Calculated properties

MACE-MPA-0 (machine-learned potential) gives Mn2FeAl in #123 (remark: doubtful: it relaxed to a cell whose proportions differ from the given one's by over 8%) a polycrystalline shear modulus in the Voigt-Reuss-Hill approximation of 58.85 GPa, a VRH Young's modulus of 154.5 GPa, an elastic stiffness constant C11 of 210.8 GPa, an elastic stiffness constant C12 of 71.26 GPa, an elastic stiffness constant C13 of 131.1 GPa and an elastic stiffness constant C33 of 148.2 GPa.
PET-OMAD-S (machine-learned potential) gives B5N3As2 in #44 a polycrystalline shear modulus in the Voigt-Reuss-Hill approximation of 179.2 GPa, a VRH Young's modulus of 423.6 GPa, a Hill-averaged Poisson ratio of 0.182, a longitudinal wave velocity of the polycrystalline aggregate of 9.820 km s⁻¹, a polycrystalline transverse sound velocity of 6.122 km s⁻¹ and a Debye temperature from elastic constants of 982.4 K.
PET-OMAD-S (machine-learned potential) predicts that LiTiPdGa in F-43m has a polycrystalline shear modulus in the Voigt-Reuss-Hill approximation of 50.26 GPa, a VRH Young's modulus of 132.3 GPa, an elastic stiffness constant C11 of 146.3 GPa, an elastic stiffness constant C12 of 106.2 GPa, an elastic stiffness constant C44 of 91.42 GPa and a Hill-averaged Poisson ratio of 0.316.
MACE-MPA-0 (machine-learned potential) gives Ru3Ni in Pmm2 a polycrystalline shear modulus in the Voigt-Reuss-Hill approximation of 145.6 GPa, a VRH Young's modulus of 375.3 GPa, a Hill-averaged Poisson ratio of 0.289, a longitudinal wave velocity of the polycrystalline aggregate of 6.565 km s⁻¹, a polycrystalline transverse sound velocity of 3.575 km s⁻¹ and a Debye temperature from elastic constants of 502.5 K.